Simulation summary

| compound | space group | system | theory | conduction-band effective mass [m₀] |
|---|---|---|---|---|
| boron nitride (BN) | P-6m2, No. 187 | two-dimensional structure, 1 layer | r2SCAN+rVV10 | 0.94 |